We ran r2SCAN meta-GGA on Sc on Hf's site next to interstitial H in monoclinic HfO2 (P21/c) (charge 0) (remark: such values missed their lab check) and found that its initial-state O 1s binding-energy shift from the perfect crystal (one atom 3.1 Å from the defect's centre, the 3rd highest in value of 3 sorts there) is -0.15 eV, its initial-state O 1s binding-energy shift from the perfect crystal (one atom 3.1 Å from the defect's centre, the 2nd highest in value of 3 sorts there) is 0.01 eV, its initial-state O 1s binding-energy shift from the perfect crystal (one atom 3.1 Å from the defect's centre, the highest in value of 3 sorts there) is 0.07 eV, its initial-state O 1s binding-energy shift from the perfect crystal (one atom 3.5 Å from the defect's centre) is 0.03 eV, its initial-state O 1s binding-energy shift from the perfect crystal (one atom 3.7 Å from the defect's centre) is 0.05 eV and its initial-state O 1s binding-energy shift from the perfect crystal (one atom 5.3 Å from the defect's centre) is 0.18 eV.
We ran r2SCAN meta-GGA on a N substitutional on O neighboring an Y substitutional on La in A-lanthana (charge q = -1, host site O (CN 6, d(O–La) = 2.73 Å)) (remark: such values missed their lab check) and found that its initial-state O 1s binding-energy shift from the perfect crystal (one atom 5.1 Å from the defect's centre) is -0.18 eV.
When an In substitutional on Ga neighboring a Ga self-interstitial in monoclinic gallium(III) oxide (net charge +3, at one Ga lattice position having 4 O atoms 1.84 to 1.87 Å away and another having 6 O atoms 1.94 to 2.07 Å away) is calculated with r2SCAN meta-GGA (remark: such values missed their lab check), the initial-state O 1s binding-energy shift from the perfect crystal (one atom 3.0 Å from the defect's centre, the higher in value of 2 sorts there) is 2.18 eV, the initial-state O 1s binding-energy shift from the perfect crystal (one atom 3.1 Å from the defect's centre, the lower in value of 2 sorts there) is 0.79 eV, the initial-state O 1s binding-energy shift from the perfect crystal (one atom 3.1 Å from the defect's centre, the higher in value of 2 sorts there) is 1.46 eV, the initial-state O 1s binding-energy shift from the perfect crystal (one atom 3.7 Å from the defect's centre) is 1.53 eV, the initial-state O 1s binding-energy shift from the perfect crystal (one atom 4.1 Å from the defect's centre) is 1.11 eV and the initial-state O 1s binding-energy shift from the perfect crystal (one atom 4.4 Å from the defect's centre) is 0.73 eV.
When Be on Zr's site in monoclinic ZrO2 (P21/c) (charge 0) is calculated with r2SCAN meta-GGA (remark: such values missed their lab check; metastable, as the same atoms form a lower defect), the initial-state O 1s binding-energy shift from the perfect crystal (one atom 2.8 Å from the defect's centre) is -0.39 eV, the initial-state O 1s binding-energy shift from the perfect crystal (one atom 3.4 Å from the defect's centre, the lower in value of 2 sorts there) is -0.04 eV, the initial-state O 1s binding-energy shift from the perfect crystal (one atom 3.4 Å from the defect's centre, the higher in value of 2 sorts there) is 0.05 eV, the initial-state O 1s binding-energy shift from the perfect crystal (one atom 3.5 Å from the defect's centre) is -0.04 eV, the initial-state O 1s binding-energy shift from the perfect crystal (one atom 4.3 Å from the defect's centre) is 0.21 eV and the initial-state O 1s binding-energy shift from the perfect crystal (one atom 5.9 Å from the defect's centre) is 0.22 eV.
When an Al substitutional on Zr neighboring a La substitutional on Hf in HZO (No. 7) (polar orthorhombic, layer-by-layer Hf/Zr ordering on (001), defect charge -2) is calculated with r2SCAN meta-GGA (remark: such values missed their lab check), the initial-state O 1s binding-energy shift from the perfect crystal (one atom 1.1 Å from the defect's centre) is -0.81 eV, the initial-state O 1s binding-energy shift from the perfect crystal (one atom 1.7 Å from the defect's centre) is -0.21 eV, the initial-state O 1s binding-energy shift from the perfect crystal (one atom 2.6 Å from the defect's centre) is -0.54 eV, the initial-state O 1s binding-energy shift from the perfect crystal (one atom 2.7 Å from the defect's centre) is -0.42 eV, the initial-state O 1s binding-energy shift from the perfect crystal (one atom 3.0 Å from the defect's centre) is -0.71 eV and the initial-state O 1s binding-energy shift from the perfect crystal (one atom 3.1 Å from the defect's centre, the 3rd highest in value of 3 sorts there) is -0.78 eV.